Task: estimate the PET-MAD-S 1.6 (machine-learned potential) result for the (100) facet of NbRhPtCu (space group I-4m2) (d_slab = 7.8 Å).
Answer: surface energy 2.5 J/m2

Task: estimate the PBEsol result for Pd7Ag2 (space group P-31m).
Answer: density of states within about 0.2 eV of the Fermi level 1.379 states/eV per atom, shear modulus (Hill average) 55.69 GPa, Young's modulus (Hill average) 151.7 GPa, elastic constant C11 281.5 GPa, elastic constant C12 143.9 GPa and elastic constant C13 126.0 GPa

Q: What does HSE06+D3(BJ) give for Se_Te (site 1 of 3) in Sb4Te3 (space group R-3m) (with 4.17% selenium)?
A: The calculated gap between filled and empty levels is 0.110 eV.

Q: What does PBEsol+DMFT give for Hf8Ni4AsP3 (space group Cm)?
A: The calculated band gap is 0.0 eV.

Task: estimate the PET-MAD-S 1.6 (machine-learned potential) result for Zr4PtSi (space group P4/mcc).
Answer: bulk modulus 116 GPa

Task: estimate the r²SCAN result for Sn_Ga in CaMgGa2 (space group P4/mmm) (1 of 16 replaced).
Answer: density of states within about 0.4 eV of the Fermi level 0.315 states/eV per atom

Task: estimate the HSE06 result for a neutral Ta vacancy in Ta2Pt9Al (space group P4/mmm) (24-atom cell, from the pure elements) (remark: doubtful: it includes the strain energy of another functional's geometry).
Answer: formation energy 2.2 eV

Q: What does HISS give for neutral V_Hf (site 1 of 2) in a sheet of Hf3PtS8 (36 atoms per supercell)?
A: The calculated widest gap near the Fermi level is 1.046 eV and the largest spin moment on one atom is 0.521 μB.

Q: What does HSE06 give for Cl_N (next to 2 Hf, 1 Nb and 3 Zr) in HfZr2NbN4 (space group P2/m) (1 of 16 replaced)?
A: The substitution energy is 4.4 eV.

Q: What does r²SCAN give for FeNbGe2 (space group P4/nmm)?
A: The formation energy is -0.3 eV/atom.

Task: estimate the HSE06 result for Cs2AgAuCl2Br4 (space group I4/mmm).
Answer: mean electron effective mass 0.53 m_e

Q: What does PBEsol give for neutral Hf_Al (12-fold site) in HfCoAl5 (space group P4/mmm) (relative to the pure elements, supercell of 28 atoms)?
A: The formation energy is 0.8 eV.

Task: estimate the MACE-MPA-0 (machine-learned potential) result for Hf3O (space group P6322).
Answer: volume 17 Å³/atom

Task: estimate the PBEsol result for neutral Mn_Co (next to 3 Ga and 5 Mn) in Mn2Co3Ga (space group P-3m1) (relative to the pure elements, supercell of 36 atoms) (remark: doubtful).
Answer: formation energy 0.1 eV

Q: What does PBEsol give for double perovskite Sr2GdNbO6?
A: The bulk modulus is 142 GPa.

Q: What does r²SCAN give for CuAg3Cd2Ge2S4Se4 (space group C2)?
A: The volume is 24 Å³/atom.

Q: What does r²SCAN+SOC give for the (11-20) facet of NbWSi2C4 (space group P3m1) (d_slab = 6.3 Å)?
A: The work function is 4.3 eV.

Task: estimate the r²SCAN result for Nb_Ti in ScTiIrCo (space group F-43m) (1 of 8 replaced).
Answer: density of states within about 0.4 eV of the Fermi level 0.436 states/eV per atom, spin polarisation near the Fermi level 58.08 %, net spin moment of the cell 8.966 μB and largest spin moment on one atom 1.549 μB

Q: What does PBEsol give for Ga_Sn in ZnSnF6 (space group R-3) (1 of 4 replaced)?
A: The calculated widest gap near the Fermi level is 3.830 eV and the calculated gap between filled and empty levels is 0.000 eV.

Task: estimate the HSE06 result for the (010) facet of Ni2GaS3 (space group Cc) (d_slab = 10.8 Å).
Answer: calculated band gap 0.0 eV

Task: estimate the r²SCAN result for Cr substituting for Ru in RuIr3 (space group P63/mmc) (1 in 6).
Answer: lattice constant a 5.444 Å, lattice constant c 4.350 Å, mean distance from the doped site to its 12 nearest neighbours 2.678 Å and change in volume per atom -0.655 %

Q: What does r²SCAN+rVV10 give for Mg_Al (site 2 of 4) in Ga2Al4AsSb5 (space group P3m1) (1 of 16 replaced) (remark: doubtful: the moment doesn't fit the electron count, so bands are partly filled on this k-mesh)?
A: The net spin moment of the cell is 0.543 μB and the largest spin moment on one atom is 0.051 μB.

Task: estimate the r²SCAN result for the (101) surface of Hf4CuGa (space group P4/mcc) (6.1 Å film).
Answer: mean distance to the nearest neighbour 2.699 Å, distance between the film's outermost nuclei 4.491 Å and shortest distance between two atoms 2.574 Å

Q: What does r²SCAN+D3(BJ) give for InGaNAs (space group R3m)?
A: The formation energy is -0.1 eV/atom.